Calculated properties

low-density amorphous InGaZnO4 (4.75 g/cm³), O atom (bonded to 2 In and 2 Zn at 2.01 to 2.57 Å), defect-free, quenched sample 7 by LAK on r2SCAN geometries (remark: such values missed their lab check; a learned potential made the glass) → quadrupole coupling C_Q of ¹⁷O -2.89 MHz